Computed values

Q: What does PBE0-D3(BJ)//ωB97X-D3(BJ) give for the gas-phase ion-pair formation e⁻ + VMe3 → VMe2⁺ (rearranged) + CH3⁻ + e⁻ (remark: not checked against measurements)?
A: The E_th (thermochemical, 0 K) is 8.74 eV.

Task: estimate the optB88-vdW//rev-vdW-DF2 result for an adlayer of NH on Si-terminated IrSi(011) (axes b < a < c) (1.57 nm² cell) (remark: not checked against measurements; the surface itself rearranges).
Answer: average formation energy per adsorbed species at 10.2 per square nanometre, relative to NH3 and H2 in the gas phase 0.21 eV

Q: What does HSE06-D3(BJ)//r2SCAN+rVV10 give for the reaction Mo(CO)6 → Mo(CO)5* + CO at a full inhibitor layer of benzenethiol (bound by PhSH + OH* → C6H5S* + H2O; 2.7 per nm²), less one molecule per cell, on amorphous Al2O3 with 7.2 OH per nm² (1.11 nm² cell) (remark: not checked against measurements; one patch of a glass that a learned potential made; the slab has a lower form)?
A: The TS energy relative to separated reactants is 0.88 eV, the transition-state energy relative to the adsorbed state is 1.60 eV, the E(adsorbed products) − E(separated reactants) is 0.56 eV and the overall reaction energy, separated reactants to separated products is 0.57 eV.

Q: What does DFT-r2SCAN give for an O atom (bonded to 1 In and 3 Zn; 3.23 Å from the defect) at interstitial H (charge -1; as H on metal; nearest metals Zn at 1.7 Å, Zn at 1.7 Å, Ga at 3.3 Å, Zn at 3.5 Å and In at 3.7 Å) in reduced-density amorphous InGaZnO4 (ρ = 5.53 g cm⁻³) (remark: not checked against measurements; a learned potential made the glass; usually not the lowest form at this charge; without the cell's charged background, about 0.2 eV higher per unit of positive charge; with the core hole its sign may differ)?
A: The initial-state O 1s core-level shift (CLS) from the mean O binding energy in the defect-free film is 0.19 eV and the O 1s BE shift (initial state only, same atom, defective minus pristine) is 0.06 eV.

Task: estimate the transition-state theory on r2SCAN+rVV10 result for one CO2 molecule in amorphous hydrogenated silicon carbonitride (a-SiCN:H) containing 39 at.% hydrogen (Si36N22C28H54 model) (bottleneck of one cell, d(center–nearest atom) = 1.96 Å in the unperturbed host, guest–host d_min = 2.12 Å for C···H) (remark: not checked against measurements; the glass is a bond-switching model; may hold only below about 10^4 Pa; for the intact gas, which may also react with the glass; uncertain by an order of magnitude or more; a real film may be far more permeable).
Answer: decadic logarithm of the gas permeability coefficient in mol·m⁻¹·s⁻¹·Pa⁻¹ for that cell at infinite dilution and 25 °C -20.9

Task: estimate the DFT-HSE06 result for the point defect S_{O} in beta-Ga2O3 [C2/m] (minimum-energy configuration at every charge state) (remark: not checked against measurements).
Answer: lowest eigenvalue of the elastic dipole tensor in charge state +2, with the Fermi level at the VBM (positive for lattice expansion) 3.1 eV, middle principal elastic dipole moment at charge +2, Fermi level at VBM (sign convention: positive expands the crystal) 16.0 eV and elastic dipole tensor, max. principal value (q = +2, E_F at VBM, > 0 for expansion) 21.0 eV

Q: What does DFT-r2SCAN give for complex of one oxygen vacancy and 2 fluorine atoms near the m-HfO2(001)/a-SiO2 interface (0.2 Å inside the m-HfO2 layer, measured from interface 1) (remark: one site in one model; one charge is only metastable; includes a wider rearrangement of the stack; the same calculation in HSE06 missed its lab check)?
A: The 0/-1 transition energy with respect to the valence-band top of monoclinic HfO2 is 4.60 eV.

Task: estimate the ωB97M-V//ωB97X-D3(BJ) result for gaseous SiH3(OtBu) (name: (tert-butoxy)silane) (remark: not checked against measurements).
Answer: vertical IP 10.10 eV and first adiabatic ionization energy 9.48 eV